First-principles data

ZrO2/SiO2 bilayer on (001) silicon, Zr atom (bonded to 8 O at 2.09 to 2.48 Å; 2.2 Å into the amorphous ZrO2 from the SiO2/ZrO2 interface nearest the channel's upper face) in a stack | HSE06 ΔSCF (remark: atoms' shifts narrowly missed their lab check; one small model of the interface; a final state kept from drawing electrons into an empty level) | EB − ⟨EB⟩ for Zr 3d (average taken inside the amorphous ZrO2): 0.32 eV
amorphous Si3N4 with areal densities of 4.3 × 10¹⁴ NH2/cm² and 4.3 × 10¹⁴ NH/cm², F atom (bonded to W; one of 5 alike) of intact adsorbed WF6, coverage 0.86 per nm² | r²SCAN ΔSCF on r²SCAN+rVV10 geometries (remark: its lab check passed, but had no case like this; one small patch, and a learned potential made the glass; the surface is metastable, as it has a lower form; partly dissociated, with a bond stretched by over 18%; less sure, as electrons probably drifted into a level that the hole pulls down) | fluorine 1s ionisation energy referred to the adsorbate-free surface's vacuum level after calibration against a single measured line: 689.15 eV
tungsten silicide (space group I4/mmm), random distribution of interstitial hydrogen, 5.8 per 100 lattice sites | DFT (PBEsol) | density of states at the Fermi level: 0.19 states/(eV atom)
non-crystalline Ga-Zn oxide of metal composition Ga:Zn = 2:1, H atom (neighbours Ga at 1.74 Å (which has 4 O), Ga at 1.78 Å (4 O); nearest O at 2.50 and 2.57 Å) at an O vacancy holding two H (charge +2; as one H on metal and a hydroxyl; the missing O was bonded to 3 Ga; nearest metals Ga at 1.6 Å, Ga at 2.0 Å, Ga at 2.7 Å, Ga at 3.4 Å and Ga at 3.4 Å) | LAK on r²SCAN geometries (remark: such values missed their lab check, which had only other elements; a learned potential made the glass; includes a lasting rearrangement of the glass) | ²H quadrupole coupling C_Q (eQV_zz/h): 0.066 MHz | electric field gradient asymmetry parameter: 0.20
otherwise hydrogen-saturated 2×1 silicon (001) surface, band of the Ge-H stretch of GeH bonded to Ge and two Si (one mode per cell) at the reacting site after the step GeH4(g) → GeH3* + H* (at the two atoms of one dimer (bare Ge and bare Ge)), 2.4 nm² cell | DFT (PBEsol) (remark: the product may have lower forms) | ω_harm: 2008 cm^-1
bond-breaking step that turns adsorbed CH3CN into adsorbed CH2CN plus hydrogen adatom on Co/Si-terminated CoSi(100) | harmonic transition-state theory on r²SCAN+rVV10//rev-vdW-DF2 (remark: the same calculation in rev-vdW-DF2 missed its lab check on barriers; the slab's lower magnetic state isn't used) | log10(kf/s⁻¹) at 200 °C: 1.3 | log10(kf/s⁻¹) at 300 °C: 3.3 | log10(kf/s⁻¹) at 400 °C: 4.7 | log₁₀(k_−1/s⁻¹), reverse step, per site with θ = 1 for each reacting adsorbate, T = 300 °C: 8.0 | log10 of the reactive sticking coefficient at 300 °C: -0.5
BPSG with an atomic ratio B:P:Si = 3:2:14 (modeled as Si28B6P4O75), reaction P-O + H2O → P-OH + H-O of one molecule with one P-O bond, at one 1.57 Å bond picked as typical, with the attacked P bonded to 4 O, and the leaving O to 1 P and 1 Si at an angle of 127° to the bond | PBE0-D3(BJ) on r²SCAN+rVV10 geometries (remark: barely checked against measurements; the glass is a bond-switching model; other bonds change too; probably about 0.2 eV too low, to judge by coupled cluster on molecules; the highest of 3 saddles; the H passes by way of another atom; includes the molecule's move from another atom, where it may react more easily; a higher saddle may lie on the way) | reaction barrier measured from the molecule's most stable state beside the bond: 1.73 eV
gaseous AlMe(OSiH3), name: methyl(siloxo)aluminium | CCSD(T)//ωB97X-D3(BJ) (remark: not checked against measurements) | IP_vert: 7.46 eV | adiabatic IE: 6.54 eV | vertical EA: 1.03 eV | EA (adiabatic): 1.33 eV | first VDE of the corresponding monoanion: 1.70 eV
LuCoGa5 (space group P4/mmm), r2SCAN structure | LAK + Boltzmann transport with a constant mean free path (remark: the same calculation in r2SCAN missed its lab check; the mean Hall coefficient's sign depends on the scattering that is assumed) | apparent carrier concentration from the magnitude of the mean Hall coefficient at 295 K: 6.30 ×10²² cm⁻³ | 295 K Hall mobility per nm of MFP: 0.577 cm2/V·s
the gas-phase dissociative electron attachment e⁻ + AlCl2(OSiMe3) → AlCl(OSiMe3) + Cl⁻ | B2GP-PLYP-D3(BJ)//ωB97X-D3(BJ) (remark: not checked against measurements) | thermodynamic threshold energy at 0 K: 1.46 eV
a-Ta2O5 (4.7 OH/nm²), reaction Ru(tmm)(CO)3 → Ru(tmm)(CO)2* + CO (Ru(tmm)(CO)3 = tricarbonyl(trimethylenemethane)ruthenium) at a full inhibitor layer of aniline (bound by aniline + OH* → C6H6N* + H2O; 3.9 per nm²), 1.27 nm² cell, gas at 10 Pa | transition-state theory on optB88-vdW//r²SCAN+rVV10 (remark: not checked against measurements; from a constrained structure, not a true saddle; one patch of a glass that a learned potential made; the slab has a lower form; with estimated vibrations) | log10 of the first-order rate constant for reaction of the adsorbed species, in s⁻¹, at 250 °C: -27.4
a-SiO2 (4.1 OH/nm²), bis(acetylacetonato)dicarbonylruthenium adsorbed on a full inhibitor layer of bis(dimethylamino)dimethylsilane (bound by SiMe2(NMe2)2 + H* → SiC4H12N* + C2H7N; 2.1 per nm²), 1.45 nm² cell | transition-state theory on optB88-vdW//r²SCAN+rVV10 (remark: not checked against measurements; one patch of a glass that a learned potential made; the slab has a lower form; with estimated vibrations) | activation energy for molecular desorption from the Arrhenius equation at 250 °C: 0.99 eV | lg(k_des/s⁻¹), molecular desorption, T = 150 °C: 6.9 | lg(k_des/s⁻¹), molecular desorption, T = 250 °C: 9.2 | lg(k_des/s⁻¹), molecular desorption, T = 350 °C: 10.7
the gas-phase reaction Hf(NMe2)4 + H2O → Hf(NMe2)3(OH) + HNMe2 | PBE0-D3(BJ) (remark: not checked against measurements; the reactants first form a complex; the barrier from the reactants' complex may be much higher) | enthalpy of activation, ΔH‡, at T = 298 K for a single step, with separated reactants as the zero of enthalpy: -28.4 kJ/mol | Eyring activation entropy of one step at 298 K and 1 bar, with separated reactants as reference: -164 J/(mol K)
gas-phase dissociation MoOCl(NMe2) → MoCl(NMe2) + O | ωB97M-V//ωB97X-D3(BJ) (remark: not checked against measurements; a ground state's spin is unsure) | bond dissociation energy at 0 K: 6.44 eV
single Li atom on Se-deficient freestanding monolayer 1T-HfSe2, with a closest pair of Se atoms removed from the top and bottom surfaces | RPBE on r²SCAN+rVV10 geometries (remark: not checked against measurements; the empty opening is metastable) | cross-layer diffusion barrier starting at the landing site: 1.13 eV
a-HfO2 (6.7 OH/nm²), reaction O-H* + HfCl4 → O-HfCl3* + HCl at a full inhibitor layer of aniline (bound by aniline + OH* → C6H6N* + H2O; 4.2 per nm²), 1.19 nm² cell, gas at 10 Pa | transition-state theory on r²SCAN+rVV10 (remark: not checked against measurements; one patch of a glass that a learned potential made; with estimated vibrations) | kB T² d ln k/dT for the reaction from the adsorbed state at 250 °C: 1.15 eV | log10 of the frequency factor for reaction of the adsorbed molecule in s⁻¹ at 250 °C: 13.1 | log10 of the first-order rate constant for reaction of the adsorbed species, in s⁻¹, at 250 °C: 2.0 | common logarithm of the rate coefficient for the reverse process (per second) at 250 °C: -1.0 | Arrhenius desorption energy E_des of the gaseous product, T = 250 °C: 0.18 eV | log10(ν_des / s⁻¹) of the gaseous product at 250 °C: 14.2
the asymmetric 8.9° tilt grain boundary about [111], (0 1 -1)/(1 5 -6) in fcc Ir | PBEsol with spin–orbit coupling + Landauer transport (remark: the same calculation in r2SCAN missed its lab check; may not be converged) | ASR (area-specific resistance): 0.317 fΩ m² | mean electron reflection probability for incidence from the (0 1 -1) grain: 37.4 % | mean electron reflection probability for incidence from the (1 5 -6) grain: 38.4 % | conductance per area from the Landauer formula: 1.196 ×10¹⁵ S/m²
bare Cu(111), C atom (bonded to 4 C) of intact adsorbed tBuCOOH, coverage 1.14 per nm² | r²SCAN ΔSCF on r²SCAN+rVV10 geometries (remark: its lab check passed, but had no case like this; the hole is probably overscreened in this small cell; a charge-transfer final state, so the main line may lie higher) | C 1s binding energy (referenced to the Fermi level, calibrated to one measured line): 285.99 eV
reactant complex of the gas-phase oxidative addition Ir(Me-amd)(CO) + HCl → IrH(Me-amd)Cl(CO), singlet; Me-amd: N,N'-dimethylacetamidinate | ωB97X-D3(BJ) | distance between the Cl and H atoms whose bond is broken in the reaction: 1.29 Å | MBO of the Cl–H bond that breaks in the reaction: 0.93 | Ir–Cl separation for the bond created by the reaction: 2.37 Å | Ir-Cl Mayer bond order (bond formed by the reaction): 0.49 | Ir–H separation for the bond created by the reaction: 2.96 Å | Ir-H Mayer bond order (bond formed by the reaction): 0.02
2H-MoS2 (P63/mmc) with 12.5% of the Mo atoms replaced by V (2.3×10²¹ cm⁻³), bulk layered crystal, periodic array of neutral dopants, at the undoped r2SCAN+rVV10 lattice, no spin-orbit coupling | HSE06 on r²SCAN+rVV10 geometries (remark: this method missed its lab check) | computed carrier-induced bandgap shift at matched hole density (undoped host, uniform neutralising background): -0.072 eV | optical effective mass of the undoped host with the same number of holes in a jellium background: 0.862 mₑ | unscreened plasma energy of the pristine host with as many holes and a uniform compensating background charge: 1.92 eV
H/Ge(100)-(2×1) with H-Ge-Ge-H dimers, etch step (*Ge)2(*GeH)GeH + HF(g) + HF(g) → (*Ge)2(*GeH)GeF + HF(g) + H2(g) (HF replacing H, with a second HF as the proton's relay), 1.28 nm² cell | HSE06-D3(BJ)//r²SCAN+rVV10 with a CCSD(T) cluster correction (remark: r2SCAN+rVV10 missed its lab check on barriers) | forward barrier from the adsorbed state: 1.48 eV | E(TS) − E(separated reactants): 1.08 eV | activation energy of the reverse reaction starting from the adsorbed products: 1.82 eV
Sc5Rh2In4 (space group Pbam), r2SCAN structure, axes c < a < b | r²SCAN with spin–orbit coupling + Boltzmann transport with a constant relaxation time (remark: the same calculation in r2SCAN missed its lab check on Hall coefficients for a constant mean free path; a component's sign depends on the scattering that is assumed; so anisotropic that a polycrystal's value can lie far from the mean) | 295 K ordinary Hall coeff. (low field, B along a, − for electrons, + for holes): 0.043 ×10⁻¹⁰ m³/C | low-field ordinary Hall constant at 295 K for a field applied along the b direction (positive if hole-like): -0.125 ×10⁻¹⁰ m³/C | RH (ordinary, B → 0, B ∥ c, T = 295 K, negative if electron-like): -6.18 ×10⁻¹⁰ m³/C | ordinary Hall effect (OHE) coefficient averaged over orientations at 295 K (weak field, negative for electrons): -2.09 ×10⁻¹⁰ m³/C
dissociation of CO2* into CO* and O* on Si-terminated hexagonal MoSi2(10-11) | r²SCAN+rVV10//rev-vdW-DF2 (remark: the same calculation in rev-vdW-DF2 missed its lab check) | ETS − EIS, with the adsorbed reactant as initial state: 0.44 eV | apparent activation energy relative to the gas-phase reactant: -0.28 eV
e + SbOBr2 → O + SbBr2+ + 2e (dissociative ionization, gas phase) | CCSD(T)//ωB97X-D3(BJ) (remark: not checked against measurements) | thermodynamic threshold energy at 0 K: 10.98 eV